At the harmonic transition-state theory on rev-vdW-DF2 level, Al(CH₃)₃Cl(a) → Al(CH₃)₂Cl(a) + CH₃(a) on the rhodium (111) surface (remark: this method missed its lab check on barriers; a pose with a barely broken bond is lower; an earlier saddle may be higher) shows a log10 of the rate constant of the forward reaction in s⁻¹ at 200 °C of 12.4, a log10 of the rate constant of the forward reaction in s⁻¹ at 300 °C of 12.5 and a log10 of the rate constant of the forward reaction in s⁻¹ at 400 °C of 12.6.

At the harmonic transition-state theory on r2SCAN+rVV10//rev-vdW-DF2 level, the reaction cyclo[C(CH2CH3)CH2CH2CH2CH]* → cyclo[C(CH2CH3)CH2CH2CHCH]* + H* on Ru(10-11) (remark: the same calculation in rev-vdW-DF2 missed its lab check on barriers) shows a log10 of the rate constant of the forward reaction in s⁻¹ at 200 °C of 11.9, a log10 of the rate constant of the forward reaction in s⁻¹ at 300 °C of 12.1, a log10 of the rate constant of the forward reaction in s⁻¹ at 400 °C of 12.3, a log10(k_rev/s⁻¹) at 300 °C, per site at unit coverages of 4.2 and a log10 of the reactive sticking probability at 300 °C of 0.0.

According to harmonic transition-state theory on r2SCAN+rVV10//rev-vdW-DF2, N(CH₃)₂ transfer from adsorbed CpAl(N(CH₃)₂)2 to the Al/Ir-terminated IrAl(110) surface to leave adsorbed CpAl(N(CH₃)₂) (remark: the same calculation in rev-vdW-DF2 missed its lab check on barriers) has a log10 of the rate constant of the forward reaction in s⁻¹ at 200 °C of 1.1, a log10 of the rate constant of the forward reaction in s⁻¹ at 300 °C of 3.3, a log10 of the rate constant of the forward reaction in s⁻¹ at 400 °C of 4.8, a log10(k_rev/s⁻¹) at 300 °C, per site at unit coverages of 3.1 and a log10 of the reactive sticking probability at 300 °C of 0.0.

At the harmonic transition-state theory on RPBE//rev-vdW-DF2 level, the reaction CH3NHCHCH2* → CH3NHCCH2* + H* on Ni(111) shows a log10 of the rate constant of the forward reaction in s⁻¹ at 200 °C of 6.5, a log10 of the rate constant of the forward reaction in s⁻¹ at 300 °C of 7.6, a log10 of the rate constant of the forward reaction in s⁻¹ at 400 °C of 8.4, a log10(k_rev/s⁻¹) at 300 °C, per site at unit coverages of 7.9 and a log10 of the reactive sticking probability at 300 °C of -8.4.

At the harmonic transition-state theory on RPBE//rev-vdW-DF2 level, the loss of one O atom from adsorbed HCOOH to the Mo(321) surface, leaving CHOH* and O* shows a log10 of the rate constant of the forward reaction in s⁻¹ at 200 °C of 3.6, a log10 of the rate constant of the forward reaction in s⁻¹ at 300 °C of 5.2, a log10 of the rate constant of the forward reaction in s⁻¹ at 400 °C of 6.3, a log10(k_rev/s⁻¹) at 300 °C, per site at unit coverages of -1.7 and a log10 of the reactive sticking probability at 300 °C of -3.0.

At the harmonic transition-state theory on optB88-vdW//rev-vdW-DF2 level, Al(N(CH₃)₂)Br(ad) dissociation to AlBr(ad) + N(CH₃)₂(ad) over Al₃Ti(110) with Al termination (remark: the same calculation in rev-vdW-DF2 missed its lab check on barriers) shows a log10 of the rate constant of the forward reaction in s⁻¹ at 200 °C of 3.1, a log10 of the rate constant of the forward reaction in s⁻¹ at 300 °C of 4.9, a log10 of the rate constant of the forward reaction in s⁻¹ at 400 °C of 6.2 and a log10(k_rev/s⁻¹) at 300 °C, per site at unit coverages of 8.7.

At the harmonic transition-state theory on optB88-vdW//rev-vdW-DF2 level, the reaction CHNH2* → CNH2* + H* on Cu(111) (remark: the same calculation in rev-vdW-DF2 missed its lab check on barriers) shows a log10 of the rate constant of the forward reaction in s⁻¹ at 200 °C of 4.7, a log10 of the rate constant of the forward reaction in s⁻¹ at 300 °C of 6.1, a log10 of the rate constant of the forward reaction in s⁻¹ at 400 °C of 7.1 and a log10(k_rev/s⁻¹) at 300 °C, per site at unit coverages of 7.4.

According to harmonic transition-state theory on rev-vdW-DF2, the reaction AlH3(N(CH3)3)* → AlH3* + N(CH3)3* on Al-terminated θ-CuAl2(001) precovered with 1.1 acac per nm² (1.83 nm² cell, acac: acetylacetonate) (remark: this method missed its lab check on clean surfaces' barriers; only an estimate, as no saddle converged; may be too fast, as any rise to the separated fragments isn't counted) has a log10 of the rate constant of the forward reaction in s⁻¹ at 200 °C of 3.7, a log10 of the rate constant of the forward reaction in s⁻¹ at 300 °C of 5.4, a log10 of the rate constant of the forward reaction in s⁻¹ at 400 °C of 6.7 and a log10 of the reactive sticking probability at 300 °C, assuming no blocking by the layer of 0.0.

At the harmonic transition-state theory on rev-vdW-DF2 level, the reaction PH2* → PH* + H* on Si-terminated MnP-type RhSi(011) (axes b < a < c) (remark: this method missed its lab check on barriers) shows a log10 of the rate constant of the forward reaction in s⁻¹ at 200 °C of 8.9, a log10 of the rate constant of the forward reaction in s⁻¹ at 300 °C of 9.7, a log10 of the rate constant of the forward reaction in s⁻¹ at 400 °C of 10.2 and a log10(k_rev/s⁻¹) at 300 °C, per site at unit coverages of 8.1.

According to harmonic transition-state theory on rev-vdW-DF2, the reaction SiH2* → SiH* + H* on Si-terminated C49-TiSi2(021) (axes a < c < b) (remark: this method missed its lab check on barriers) has a log10 of the rate constant of the forward reaction in s⁻¹ at 200 °C of 11.7, a log10 of the rate constant of the forward reaction in s⁻¹ at 300 °C of 12.0, a log10 of the rate constant of the forward reaction in s⁻¹ at 400 °C of 12.2 and a log10(k_rev/s⁻¹) at 300 °C, per site at unit coverages of 7.4.

At the harmonic transition-state theory on r2SCAN+rVV10//rev-vdW-DF2 level, SiF₂CH₃(ads) → SiFCH₃(ads) + F(ads) on Ni-terminated δ-Ni₂Si(100) (axes b < a < c) (remark: the same calculation in rev-vdW-DF2 missed its lab check on barriers) shows a log10 of the rate constant of the forward reaction in s⁻¹ at 200 °C of 2.0, a log10 of the rate constant of the forward reaction in s⁻¹ at 300 °C of 3.9, a log10 of the rate constant of the forward reaction in s⁻¹ at 400 °C of 5.3 and a log10(k_rev/s⁻¹) at 300 °C, per site at unit coverages of 9.0.

According to harmonic transition-state theory on RPBE//rev-vdW-DF2, the reaction SiIOC(CH3)(CHC(CH3)(O))* → acac* + SiI* on Si-terminated PtSi(011) (axes b < a < c) (acac: acetylacetonate) (remark: a much lower path may exist) has a log10 of the rate constant of the forward reaction in s⁻¹ at 200 °C of -1.4, a log10 of the rate constant of the forward reaction in s⁻¹ at 300 °C of 1.3, a log10 of the rate constant of the forward reaction in s⁻¹ at 400 °C of 3.3 and a log10(k_rev/s⁻¹) at 300 °C, per site at unit coverages of 2.9.